First-principles data

formula & space group & theory & result \\
\hline
Sc$_{5}$BiSb$_{4}$ & Immm & r2SCAN+rVV10 & distance between the nearest scandium and antimony atoms 2.92 Å; distance between the nearest scandium and bismuth atoms 2.94 Å \\
GdRhPO & P4/nmm & r2SCAN & distance between the nearest gadolinium and oxygen atoms 2.28 Å; distance between the nearest rhodium and phosphorus atoms 2.34 Å \\
CeEuCr$_{2}$O$_{6}$ & Imm2 & r2SCAN+U & distance between the nearest chromium and oxygen atoms 1.96 Å; distance between the nearest cerium and oxygen atoms 2.29 Å; distance between the nearest europium and oxygen atoms 2.35 Å \\
Y$_{2}$GaSi$_{2}$ & C2/m & r2SCAN & closest Si–Si contact distance 2.30 Å; distance between the nearest gallium and silicon atoms 2.41 Å; distance between the nearest yttrium and silicon atoms 2.90 Å \\
LaY$_{4}$Sb$_{5}$ & Immm & r2SCAN+rVV10 & distance between the nearest yttrium and antimony atoms 3.09 Å; distance between the nearest lanthanum and antimony atoms 3.13 Å \\
Sc$_{4}$SiTe$_{3}$ & P2/c & r2SCAN & distance between the nearest scandium and silicon atoms 2.63 Å; distance between the nearest scandium and tellurium atoms 2.89 Å \\
RbBaAs & Pnma & r2SCAN+rVV10 & distance between the nearest barium and arsenic atoms 3.25 Å; distance between the nearest rubidium and arsenic atoms 3.55 Å \\
PtS2O6F2 & P-3 & r2SCAN+rVV10 & distance between the nearest sulfur and oxygen atoms 1.45 Å; distance between the nearest sulfur and fluorine atoms 1.56 Å; distance between the nearest platinum and oxygen atoms 2.24 Å \\